Simulation summary

* CrTi8 (space group No. 139): DFT-r2SCAN ΔEf 0.1 eV atom⁻¹